Calculated properties

We ran r2SCAN+rVV10 on Pd₂Ta₅Mo₂N₆ (R3m, #160) and found that its modulus of rigidity is 121 GPa and its Young's modulus is 320 GPa.

When Ta2IrAl3 (R-3m) is calculated with r2SCAN, the calculated density is 11.50 g/cc, the ΔE vs. competing phases is 23 meV/atom, the crystal binding energy relative to isolated atoms is 6.26 eV atom⁻¹ and the electronic density of states at the Fermi level N(E_F) is 0.56 per eV per atom.

We ran r2SCAN+rVV10 on the (0001) surface plane of ordered In₀.₂₅Ga₀.₇₅Te (R3m, #160) and found that its surface energy γ is 0.12 J/m2.

When KBaBiWO₆ (P2₁/m, #11) is calculated with r2SCAN, the calculated density is 6.99 g/cc, the ΔE vs. competing phases is 17 meV/atom and the crystal binding energy relative to isolated atoms is 5.34 eV atom⁻¹.

When Na2ZnGeTe4 (I-4) is calculated with r2SCAN, the bulk modulus K is 23 GPa.

When ZrSiBi (I4/mmm, #139) is calculated with r2SCAN+rVV10, the bulk modulus K is 98 GPa.

We ran r2SCAN on Ba₃Bi₂O₈ (R3̄m, #166) and found that its bulk modulus K is 67 GPa.

When the (0001) surface plane of Co₃Si (P6₃/mmc, #194) is calculated with r2SCAN, the WF is 4.95 eV.